{"formula": "thermal atomic layer deposition of Mo on Mo(110) from MoI₄ and Si₂H₆, with MoI₄ dosed first", "case": "doses: 10 Pa for 2 s then 100 Pa for 10 s, with 5 s purges", "xc": "a mean-field microkinetic model on optB88-vdW//rev-vdW-DF2 (worse than guessing on published processes)", "remark": "this model missed its lab check; self-limited growth, with solid Mo3Si favoured", "net Mo growth per cycle (200 °C) [atoms/nm²]": 9.4}